Simulation summary

Compound; Case; Theory; Remark; Result
am-InGaZnO4; "H atom (neighbours Ga at 1.66 Å (which has 3 O), Zn at 1.86 Å (3 O); nearest O at 2.74 and 2.77 Å) at an O vacancy holding one H (charge +1; as H on metal; the missing O was bonded to 1 In, 1 Ga and 1 Zn; nearest metals Ga at 2.0 Å, Zn at 2.0 Å, In at 2.5 Å, Zn at 3.2 Å and In at 3.4 Å)"; LAK on r²SCAN geometries; "such values missed their lab check, which had only other elements; a learned potential made the glass"; "quadrupole coupling C_Q of ²H 0.051 MHz; field-gradient asymmetry η 0.52"
displacement of one H2O from [Mn(H2O)6]²⁺(aq) by C2H2N3⁻(aq) to form [Mn(C2H2N3)(H2O)5]⁺(aq); ligand, in any protonation state: 1,2,4-triazole; ωB97M-V/C-PCM//B3LYP-D4 with no outer waters; the same calculation in ωB97M-V/SMD missed its lab check; log10 of the binding constant at 25 °C 10.9
gas-phase reaction MoOCl4 + SiF(OH)(OSiH3)2 → MoO(OSiF(OSiH3)2)Cl3 + HCl; "second reactant: a molecular model of a silanol beside a fluoride; surface modeled: silica"; transition-state theory with Eckart tunneling on ωB97M-V//ωB97X-D3(BJ); not checked against measurements; "log10 of the rate constant in cm³ molecule⁻¹ s⁻¹ (100 °C, high-pressure limit) -18.5; log10 of the rate constant in cm³ molecule⁻¹ s⁻¹ (200 °C, high-pressure limit) -18.2; log10 of the rate constant in cm³ molecule⁻¹ s⁻¹ (300 °C, high-pressure limit) -17.9; log10 of the rate constant in cm³ molecule⁻¹ s⁻¹ (400 °C, high-pressure limit) -17.7"
CHCCHCCH on Ru(0001); -; rev-vdW-DF2; -; "shortest bond from adsorbate C to surface Ru 2.03 Å; longest C-H bond length within the adsorbate 1.10 Å; longest C-C bond length within the adsorbate 1.43 Å"
orthorhombic (oIII, Pca2_1) HfO2 with 1.56% of its oxygen sites left vacant without charge compensation; (111) film at +2% biaxial strain, Hf32O63 cell, uniform polarization reversal with the polar and spacer layers swapping roles; DFT-r2SCAN; not checked against measurements; "energy of the reversed state relative to the start, with the dopants left in place 9.0 meV per formula unit; spontaneous polarization (half the charge switched along c) 46.8 μC/cm²"
freestanding (100)-oriented HfO2 thin film 6 cation layers thick, cut from the ferroelectric orthorhombic Pca2_1 phase; polar along c, each face carrying 1 HCl per 25 Å² surface cell; r²SCAN+rVV10; not checked against measurements; "mean bond length in cation layer 1 (counted from the surface, mean of both faces) 2.147 Å; mean bond length in cation layer 2 (counted from the surface, mean of both faces) 2.123 Å; mean bond length in cation layer 3 (counted from the surface, mean of both faces) 2.127 Å"
4H-silicon carbide; Sr_Si, 4H, Si(k) site, q = -2, free-carrier scattering neglected, directionally averaged; HSE06 (partly with r²SCAN force constants) + T-matrix and Boltzmann transport; "the same calculation in r2SCAN missed its lab check on dopants that give free carriers; the defect's scattering is probably a little low; may not be converged in the phonon mesh; from a small supercell, whose images affect the defect strongly"; "lattice thermal conductivity at 300 K (1e17 defects/cm³) 467 W/(m K); lattice thermal conductivity at 300 K (1e18 defects/cm³) 440 W/(m K); lattice thermal conductivity at 300 K (1e19 defects/cm³) 332 W/(m K); lattice thermal conductivity at 300 K (1e20 defects/cm³) 147 W/(m K)"
a-SiO2 slab with 4.1 surface OH per nm²; "(cyclopentadienyl)tris(dimethylamido)hafnium adsorbed on a full inhibitor layer of 2,2,6,6-tetramethyl-3,5-heptanedione (enol) (bound by Hthd + OH* → C11H19O2* + H2O; 1.4 per nm²), less one molecule per cell,, 1.45 nm² slab cell, gas phase at 10 Pa"; transition-state theory on HSE06-D3(BJ)//r²SCAN+rVV10; "not checked against measurements; one patch of a glass that a learned potential made; the slab has a lower form; with estimated vibrations"; log10 of the equilibrium fractional coverage by the intact molecule, ignoring reactions (250 °C) -5.3
zinc-blende gallium(III) arsenide; Ga_As, charge -1, spin 1/2, about C3v symmetry, nucleus: As with 4 Ga at 2.45 Å, 7.96 Å from the atom with the most spin, mean of 3 alike; DFT-HSE06; -; "net spin on the atom (in its Voronoi cell) 0.008 electrons; net p spin on the atom (in its PAW sphere) 0.004 electrons"
As-site-doped InAs (F-43m) with 5.6×10²⁰ Ge atoms per cm³ (3.12% of that sublattice); periodically arranged neutral impurities, cell dimensions from r2SCAN+rVV10 for the undoped crystal, no spin-orbit interaction; DFT-r2SCAN; not checked against measurements; number of free holes per dopant 1
isolated neutral B–Pb atom pair; lowest state found, E(AB) − E(A) − E(B); scalar-relativistic CCSD(T); "not checked against measurements; lacks spin-orbit coupling, which matters here"; "interaction energy (1.4 Å apart) 9.090 eV; interaction energy (1.5 Å apart) 5.077 eV; interaction energy (1.6 Å apart) 2.396 eV; interaction energy (1.8 Å apart) -0.449 eV; interaction energy (2 Å apart) -1.851 eV"
amorphous In-Ga-Zn oxide (In:Ga:Zn = 2:1:1); "O atom (bonded to 2 In, 1 Ga and 1 Zn; 3.39 Å from the defect) at interstitial H (charge +1; as a hydroxyl; nearest metals Zn at 2.5 Å, In at 2.5 Å, In at 2.6 Å, Ga at 2.7 Å and In at 3.1 Å)"; DFT-r2SCAN; "not checked against measurements; a learned potential made the glass; without the cell's charged background, about 0.2 eV higher per unit of positive charge; with the core hole its sign may differ"; "initial-state O 1s binding-energy shift (relative to its element's mean in the defect-free film) 0.26 eV; initial-state O 1s binding-energy shift (relative to the same atom without the defect) 0.05 eV"
antipolar o-phase (Pbca) of ZrO2 in which N replaces 3.12% of the host anions and charge-balancing vacancies take up 1.56% of the O sublattice; unstrained Zr32O61N2 supercell; HSE06 on r²SCAN+rVV10 geometries; not checked against measurements; "highest filled level relative to the polar Pca21 phase's (aligned at the anions) 0.04 eV; lowest empty level relative to the polar Pca21 phase's (aligned at the anions) -0.04 eV"
an adatom of O on free-standing monolayer ZrNCl (β); -; dielectric-dependent range-separated hybrid r²SCAN; "one charge is never the lowest in HSE06 (negative U); such values missed their lab check"; "transition level above valence band (-1/-2) 3.37 eV; transition level below conduction band (-1/-2) 0.52 eV; transition level relative to the vacuum level (-1/-2) -4.60 eV"
sapphire (aluminum oxide); O_i, charge +2, spin 1, about C1 symmetry, nucleus: O with 4 Al at 1.87 to 2.02 Å, 2.19 Å from the atom with the most spin; DFT-HSE06; "a lower, rearranged state exists; the ground state is unsure"; "principal ¹⁷O hyperfine value (smallest in size) 1.10 MHz; principal ¹⁷O hyperfine value (middle in size) 1.27 MHz; principal ¹⁷O hyperfine value (largest in size) -45.4 MHz; core-polarization part of the isotropic ¹⁷O hyperfine coupling 12.8 MHz"
polar orthorhombic (Pca21) Hf0.5Zr0.5O2 with Gd on 3.12% of the cation sites and Ta on 3.12% of the cation sites; stress-free, one quasi-random Hf15Zr15GdTaO64 cell; DFT-r2SCAN; not checked against measurements; "lattice constant a 5.273 Å; lattice constant b 5.059 Å; lattice constant c 5.087 Å"
clean AlN(10-10) slab; "surface Al atom (bonded to 3 N, and to N of the adsorbate; 0.1 Å below the adsorbate-free surface's top heavy atom) beside intact adsorbed aniline, coverage = 1.08/nm2"; PBEsol ΔSCF on r²SCAN+rVV10 geometries; its lab check passed, but had no case like this; core-level Al 2p3/2 binding-energy shift (relative to the substrate's own line) 0.30 eV
gas-phase dissociative ionization e⁻ + InMe(OSiMe3) → In(OSiMe3)⁺ + CH3 + 2 e⁻; -; B2GP-PLYP-D3(BJ)//ωB97X-D3(BJ); not checked against measurements; thermochemical threshold energy at 0 K 8.90 eV
H2O2 + SiH(OH)2(SiH3) reaction yielding H2O + Si(OH)3(SiH3) in water; solutes in molecular (undissociated) form, 1 M in pure water, implicit solvation only; r²SCAN-D4/SMD//B3LYP-D4; checked against only a few measurements; Gibbs energy of reaction at 25 °C -447.5 kJ/mol
clean (001) surface of silicon with 2×1 periodicity; "reaction SiH3CH3(g) → SiH3* + CH3* (dissociative adsorption; the two halves go to the two atoms of one dimer) at whichever two nearby dimer atoms give the lowest path (bare Si and bare Si), surface supercell of 2.36 nm²"; r²SCAN+rVV10; -; "Si-Si distance at the transition state (a bond that the reaction forms) 2.79 Å; C-Si distance at the transition state (a bond that the reaction forms) 2.11 Å; Si-C distance at the transition state (a bond that the reaction breaks) 2.12 Å; lower bound on the transition state's imaginary frequency 306 cm-1"
reaction Fe(CO)(NO)⁺(g) → Fe(NO)⁺(g) + CO(g); -; ωB97M-V//ωB97X-D3(BJ); "not checked against measurements; a ground state's spin is unsure; spin-contaminated"; dissociation energy at 0 K 1.36 eV
an antiparallel bilayer of PtSe2 on HfSe2 in AbC AcB stacking; sites lettered from the bottom, anions in capitals, strained to a common lattice; optB86b-vdW; not checked against measurements; "electrostatic potential step (vacuum above minus below) -36.5 mV; interlayer shear mode of rigid layers 14.2 cm-1; interlayer breathing mode of rigid layers 27.4 cm-1"
the reaction MoOF3* → MoOF2* + F* on Mo(111); -; RPBE//rev-vdW-DF2; this method puts whole depositions too far uphill; reaction energy (each species adsorbed separately) -0.76 eV
β-Si3N4(0001) surface with 6.0 NH2 and 6.0 NH groups per nm²; "Mo atom (in F5Mo; bonded to 5 F, and to N of the surface) of the adsorbed product of the step N-H* + MoF6 → N-MoF5* + HF, coverage = 0.67/nm2"; r²SCAN on r²SCAN+rVV10 geometries; the product may have lower forms; Bader charge of Mo (ground state) 2.95 e